Computed values

crystal	symmetry	method	average volume per atom [A^3/atom]
Hg2BeSeTe2	P3m1	LDA	27.6